Computed values

compound	space group	case	functional	remark	κ_ph at T = 200 K [W m⁻¹ K⁻¹]	κ_ph at T = 400 K [W m⁻¹ K⁻¹]	κ_ph at T = 600 K [W m⁻¹ K⁻¹]
4H-silicon carbide	P63mc, No. 186	Cr-on-Si substitution (Cr(Si)), 4H polytype, 1×10²⁰ cm⁻³ neutral defects on hexagonal Si sites, 2 unpaired electrons each, orientational average	PBEsol (partly with r2SCAN force constants) + T-matrix and Boltzmann transport	the same calculation in r2SCAN missed its lab check; leaves out scattering by the defect's spin or reorientation; from a small supercell, whose images affect the defect strongly	422	166	109